Computed values

According to transition-state theory on optB88-vdW//r2SCAN+rVV10, the reaction butanal → C4H8O* (in which the surface's O-Si bond parts) on amorphous SiO<sub>2</sub> surface with an OH density of 4.1 nm⁻² (surface cell area 1.45 nm², p = 10 Pa) (remark: r2SCAN+rVV10 missed its lab check on sticking probabilities; one patch of a glass that a learned potential made; the slab has a lower form; with estimated vibrations) has an Arrhenius parameter E<sub>a</sub> for the rate constant from the adsorbed state at 250 °C of 1.99 eV, a log10 of the surface reaction rate constant relative to the adsorbed state, k in s⁻¹, T = 250 °C of -7.1, a log10 k<sub>r</sub> (reverse reaction, k<sub>r</sub> in s⁻¹) at 250 °C of -7.3 and a log10 of the reactive sticking probability at 250 °C of -13.0.